transition-state theory on RPBE//r2SCAN+rVV10 gives the reaction AsH3(g) → AsH2* + H* (dissociative adsorption; AsH2 goes to the Si adatom and H to the Si rest atom) at an adatom and the nearest rest atom (bare Si and bare Si) on clean Si(111)-2×2 adatom surface (1.54 nm² surface cell) (remark: r2SCAN+rVV10 missed its lab check on barriers) a log10 of the rate of crossing the barrier in s⁻¹ (from the gas at 1 Torr, per free site, 400 °C) of 0.5, a log10 of the rate of crossing the barrier in s⁻¹ (from the gas at 1 Torr, per free site, 600 °C) of 0.9, a log10 of the rate of crossing the barrier in s⁻¹ (from the gas at 1 Torr, per free site, 800 °C) of 1.2 and a log10 of the rate of crossing the barrier in s⁻¹ (from the gas at 1 Torr, per free site, 1000 °C) of 1.4.

transition-state theory on HSE06-D3(BJ)//r2SCAN+rVV10 predicts that the etch step (*O)Si(OH)3 + H2O(g) → *OH + Si(OH)4(g) (H2O breaking the last Si-O back bond, with a neighbouring group of the surface as the proton's relay; once the site has reacted with 2 H2O) on α-cristobalite SiO2(101) with 4.9 single silanols per nm² (1.63 nm² cell) (remark: r2SCAN+rVV10 missed its lab check on barriers) has a log10 of the rate of crossing the barrier in s⁻¹ (from the gas at 1 Torr, per free site, 25 °C) of -16.1, a log10 of the rate of crossing the barrier in s⁻¹ (from the gas at 1 Torr, per free site, 250 °C) of -8.9, a log10 of the rate of crossing the barrier in s⁻¹ (from the gas at 1 Torr, per free site, 600 °C) of -5.0, a log10 of the rate constant of crossing the barrier in s⁻¹ (from the adsorbed state, 25 °C) of -15.9, a log10 of the rate constant of crossing the barrier in s⁻¹ (from the adsorbed state, 250 °C) of -4.0 and a log10 of the rate constant of crossing the barrier in s⁻¹ (from the adsorbed state, 600 °C) of 2.3.